Calculated properties

With r2SCAN, we obtain for V8W3Al [R3m] an avg. Im ε_inter for λ from 800 to 2500 nm of 51.
Calculations on BaCa2Ga2Al3 [P63/mmc] with r2SCAN yield an avg. Im ε_inter for λ from 800 to 2500 nm of 33.
With r2SCAN, we obtain for MgRuGa [I4mm] an avg. Im ε_inter for λ from 800 to 2500 nm of 17.
With r2SCAN, we obtain for YCu4P2 [P4_2/mnm] an avg. Im ε_inter for λ from 800 to 2500 nm of 14.